Simulation summary

With LDA, we obtain for Rb4 Se4 Ti1 [P4̄3m] (at the lattice parameters of Cs₄TiSe₄) a calculated band-gap energy of 2.1 eV.